Within r2SCAN, an O atom (bonded to 3 In and 1 Ga; 3.10 Å from the defect) at an O vacancy holding one H (charge -1; as H on metal; the missing O was bonded to 4 In; nearest metals In at 1.9 Å, In at 2.0 Å, In at 2.5 Å, In at 2.7 Å and Ga at 3.6 Å) in low-density a-InGaZnO4 model with ρ = 5.53 g·cm⁻³ (remark: such values missed their lab check; a learned potential made the glass; metals trap two of the electrons, and in HSE06 such forms are almost never as stable as charge +1; includes a lasting rearrangement of the glass; the sign means little, as η is near 1) is found to have a C_Q(¹⁷O) of -2.06 MHz and an electric field gradient asymmetry parameter of 0.94.